Calculations on the reaction Al(CH3)3I* → Al(CH3)3* + I* on Mo(110) with harmonic transition-state theory on RPBE//rev-vdW-DF2 (remark: further bonds break past the saddle) yield a log10 of the backward rate constant in site⁻¹ s⁻¹ at 300 °C and unit coverages of 5.3.
With harmonic transition-state theory on RPBE//rev-vdW-DF2, we obtain for surface decomposition of SiCl3I* to SiCl2I* + Cl* on the Si termination of tetragonal-phase WSi2(112) a log10 of the backward rate constant in site⁻¹ s⁻¹ at 300 °C and unit coverages of -5.3 and a log10 of the reaction probability per incident gas molecule at 300 °C of -11.5.
With harmonic transition-state theory on RPBE//rev-vdW-DF2, we obtain for the reaction CH3CH(CH3)CH3* → CH3C(CH3)CH3* + H* on Ru(10-15) a log10 of the backward rate constant in site⁻¹ s⁻¹ at 300 °C and unit coverages of 6.9 and a log10 of the reaction probability per incident gas molecule at 300 °C of -10.5.
With harmonic transition-state theory on RPBE//rev-vdW-DF2, we obtain for the reaction TiI4* + SiCl3* → TiI3* + SiCl3I* on Si-terminated C49-TiSi2(021) (axes a < c < b) (remark: close to its periodic image, so may depend on the cell's size; further bonds break past the saddle) a log10 of the backward rate constant in site⁻¹ s⁻¹ at 300 °C and unit coverages of 6.4.